DFT results

Calculations on LuTaO4 (lutetium tantalate) (space group P-4m2, tetragonal) with PBE yield a calculated minimum direct band gap of 2.754 eV.